Simulation summary

Q: What does DD-RSH-CAM + a hydrogenic model with r²SCAN's band mass give for a phosphorus dopant on a silicon site (P_Si) in β-molybdenum disilicide (remark: an unsure finite-size correction; this method missed its lab check)?
A: The charge-state transition level (0/+1) referenced to the VBM is 0.36 eV and the charge-state transition level (0/+1) under the CBM is 0.00 eV.

Q: What does HSE give for Zr on Al's site in GaAl7N8 in Cm (an ordered alloy, on the 4b site with 4 N neighbours at a mean 1.89 Å) (remark: less sure for a partly filled d or f shell; a charge may not be stable; a lower state may be missing; the host's gap may be too narrow; this method missed its lab check)?
A: The charge-state transition level (-2/0) referenced to the VBM is 5.18 eV and the charge-state transition level (-2/0) under the CBM is 0.05 eV.

Q: What does HSE give for Cr on W's site beside O on Se's site in free-standing monolayer 2H-WSe2 (remark: such values missed their lab check)?
A: The charge-state transition level (-1/0) referenced to the VBM is 1.30 eV, the charge-state transition level (-1/0) under the CBM is 0.78 eV, the Fermi-level position of the 0/-1 charge-state transition, with the vacuum level as zero is -4.18 eV, the charge-state transition level (-2/-1) referenced to the VBM is 2.46 eV, the charge-state transition level (-2/-1) under the CBM is -0.38 eV and the Fermi-level position of the -1/-2 charge-state transition, with the vacuum level as zero is -3.01 eV.

Task: estimate the r²SCAN result for interstitial W in 4H-SiC in P63mc (in its lowest form at each charge) (remark: not checked against measurements).
Answer: charge-state transition level (+1/+2) referenced to the VBM 0.81 eV, pressure dependence of the (+2/+1) level above E_V, d(E_T − E_V)/dP -4 meV/GPa and pressure dependence of the (+2/+1) level depth below E_C, d(E_C − E_T)/dP 6 meV/GPa

Task: estimate the HSE result for C on As's site in free-standing monolayer arsenene (buckled honeycomb) (remark: such values missed their lab check).
Answer: charge-state transition level (0/+1) referenced to the VBM 0.13 eV, charge-state transition level (0/+1) under the CBM 2.15 eV, Fermi-level position of the +1/0 charge-state transition, with the vacuum level as zero -5.73 eV, charge-state transition level (-1/0) referenced to the VBM 1.97 eV, charge-state transition level (-1/0) under the CBM 0.30 eV and Fermi-level position of the 0/-1 charge-state transition, with the vacuum level as zero -3.88 eV

Task: estimate the DD-r²SCAN result for an interstitial ruthenium atom (Ru_i) in α-aluminum oxide in R-3c (N↑ − N↓ equivalent to 2 μB at q = 0 and 1 μB at q = -1) (remark: the spin is unsure; one charge is never the lowest (negative U)).
Answer: charge-state transition level (-1/0) referenced to the VBM 8.04 eV and charge-state transition level (-1/0) under the CBM 2.10 eV

Q: What does r²SCAN with HSE06 band edges give for a titanium dopant on a lanthanum site (Ti_La) in hexagonal lanthana in P-3m1 (remark: less sure for a partly filled d or f shell; r2SCAN misplaces the host's 4f levels; the host's gap may be too narrow; this method missed its lab check)?
A: The charge-state transition level (0/+1) referenced to the VBM is 4.24 eV and the charge-state transition level (0/+1) under the CBM is 1.04 eV.

Task: estimate the HISS result for an interstitial silver atom (Ag_i) in monoclinic hafnia (N↑ − N↓ equivalent to 1 μB at q = +2 and 0 μB at q = +1) (remark: this method missed its lab check).
Answer: charge-state transition level (+1/+2) referenced to the VBM 2.00 eV and charge-state transition level (+1/+2) under the CBM 4.58 eV

Task: estimate the HSE06 + a hydrogenic model with r²SCAN's band mass result for a hafnium dopant on an indium site (Hf_In) in c-indium(III) oxide (24d site, 6-fold O coordination, mean distance 2.19 Å) (remark: spin-orbit coupling matters here, and is left out; less sure for a partly filled d or f shell; the host's gap may be too narrow; this method missed its lab check).
Answer: charge-state transition level (0/+1) referenced to the VBM 2.58 eV and charge-state transition level (0/+1) under the CBM 0.03 eV

Q: What does rev-vdW-DF2 give for zirconium atom replacing tungsten in a free-standing 2H-WS2 monolayer (remark: such values missed their lab check)?
A: The charge-state transition level (-1/0) referenced to the VBM is 0.62 eV, the charge-state transition level (-1/0) under the CBM is 1.24 eV, the Fermi-level position of the 0/-1 charge-state transition, with the vacuum level as zero is -5.31 eV, the charge-state transition level (-2/-1) referenced to the VBM is 1.67 eV, the charge-state transition level (-2/-1) under the CBM is 0.20 eV and the Fermi-level position of the -1/-2 charge-state transition, with the vacuum level as zero is -4.26 eV.

Task: estimate the r²SCAN with HSE06 band edges result for an antimony dopant on a zinc site (Sb_Zn) in B4 zinc(II) oxide (remark: the host's gap may be too narrow).
Answer: charge-state transition level (+1/+2) referenced to the VBM 1.32 eV and charge-state transition level (+1/+2) under the CBM 1.23 eV

Q: What does r²SCAN with HSE06 band edges + a hydrogenic model with r²SCAN's band mass give for an interstitial hydrogen atom (H_i) in anatase (titania) (remark: the host's gap is unsure)?
A: The charge-state transition level (0/+1) referenced to the VBM is 3.63 eV and the charge-state transition level (0/+1) under the CBM is 0.00 eV.

Task: estimate the r²SCAN+rVV10 with HSE06 band edges result for interstitial Ni in 3R-MoS2 in R3m (remark: a lower state may be missing; less sure for a partly filled d or f shell).
Answer: charge-state transition level (0/+1) referenced to the VBM 0.17 eV and charge-state transition level (0/+1) under the CBM 1.25 eV

Task: estimate the r²SCAN+rVV10+SOC result for sodium adatom on a free-standing trigonal-prismatic (2H) MoTe2 monolayer (remark: a carrier spreads over the cell; such values missed their lab check).
Answer: charge-state transition level (0/+1) referenced to the VBM 0.74 eV, charge-state transition level (0/+1) under the CBM 0.29 eV, Fermi-level position of the +1/0 charge-state transition, with the vacuum level as zero -4.20 eV, charge-state transition level (-1/0) referenced to the VBM 1.29 eV, charge-state transition level (-1/0) under the CBM -0.25 eV and Fermi-level position of the 0/-1 charge-state transition, with the vacuum level as zero -3.66 eV

Task: estimate the r²SCAN with HSE06 band edges result for an iridium dopant on a silicon site (Ir_Si) in low quartz (silicon dioxide) (remark: spin-orbit coupling matters here, and is left out; less sure for a partly filled d or f shell; an unsure finite-size correction; the host's gap may be too narrow).
Answer: charge-state transition level (-2/-1) referenced to the VBM 6.59 eV and charge-state transition level (-2/-1) under the CBM 1.21 eV

Q: What does G0W0@r²SCAN + r²SCAN+rVV10 relaxation energies give for an interstitial tantalum atom (Ta_i) in cubic ordered In0.75Al0.25As in P-43m (ordered alloy) (remark: a lower state may be missing; spin-orbit coupling matters here, and is left out; less sure for a partly filled d or f shell; a charge may not be stable; an unsure finite-size correction; not converged with the cell's size; not checked against measurements)?
A: The charge-state transition level (+4/+5) referenced to the VBM is 0.15 eV.

Task: estimate the HSE result for an interstitial ruthenium atom (Ru_i) in c-boron nitride (remark: a lower state may be missing; less sure for a partly filled d or f shell; a charge may not be stable; the host's gap may be too narrow; this method missed its lab check).
Answer: charge-state transition level (+1/+2) referenced to the VBM 3.63 eV and charge-state transition level (+1/+2) under the CBM 2.16 eV

Task: estimate the HSE result for Si on Al's site next to interstitial H in zinc-blende AlAs in F-43m (in its lowest form at each charge) (remark: the pair may not be bound; not checked against measurements).
Answer: charge-state transition level (0/+2) referenced to the VBM 0.53 eV, pressure dependence of the (+2/0) level above E_V, d(E_T − E_V)/dP -30 meV/GPa and pressure dependence of the (+2/0) level depth below E_C, d(E_C − E_T)/dP 9 meV/GPa

Q: What does r²SCAN with HSE06 band edges give for Mg on Be's site in wurtzite BeO in P63mc (remark: the carriers may be the host's own; the host's gap may be too narrow; the carriers probably lie mostly on the host's atoms)?
A: The charge-state transition level (-2/0) referenced to the VBM is 9.21 eV and the charge-state transition level (-2/0) under the CBM is 0.36 eV.

Task: estimate the DD-r²SCAN result for a lithium dopant on a zirconium site (Li_Zr) in m-zirconium dioxide (most stable geometry for each charge state) (remark: a doubtful state; not checked against measurements).
Answer: charge-state transition level (-1/0) referenced to the VBM 1.89 eV, pressure dependence of the (0/-1) level above E_V, d(E_T − E_V)/dP -6 meV/GPa and pressure dependence of the (0/-1) level depth below E_C, d(E_C − E_T)/dP 8 meV/GPa

Task: estimate the DD-RSH-CAM result for an iridium dopant on an aluminum site (Ir_Al) in wurtzite aluminum nitride in P6_3mc (remark: spin-orbit coupling matters here, and is left out; less sure for a partly filled d or f shell).
Answer: charge-state transition level (-2/-1) referenced to the VBM 5.11 eV, charge-state transition level (-2/-1) under the CBM 1.29 eV, charge-state transition level (-3/-2) referenced to the VBM 5.80 eV and charge-state transition level (-3/-2) under the CBM 0.59 eV

Q: What does DD-RSH-CAM give for a carbon dopant on a titanium site (C_Ti) in rhombohedral BTO (remark: the carriers may be the host's own; a charge may not be stable)?
A: The charge-state transition level (+3/+4) referenced to the VBM is 1.27 eV, the charge-state transition level (+3/+4) under the CBM is 4.03 eV, the charge-state transition level (0/+3) referenced to the VBM is 1.56 eV and the charge-state transition level (0/+3) under the CBM is 3.74 eV.

Task: estimate the PBEsol on r²SCAN geometries result for interstitial Ru in amorphous BN with sp²-hybridized bonding (averaged over cells with only the lowest-energy site of each counted) (remark: not checked against measurements; the glass is a bond-switching model; this method may prefer other sites).
Answer: charge-state transition level (0/+1) referenced to the VBM 0.78 eV and charge-state transition level (-1/0) referenced to the VBM 1.34 eV

Q: What does DD-r²SCAN give for a defect pair of a silicon substitutional and a nitrogen substitutional (Si_Ge–N_Ge) in diamond-cubic germanium (N↑ − N↓ equivalent to 0 μB at q = +1 and 1 μB at q = 0) (remark: one charge would lose its carrier to a band)?
A: The charge-state transition level (0/+1) referenced to the VBM is -0.01 eV and the charge-state transition level (0/+1) under the CBM is 0.72 eV.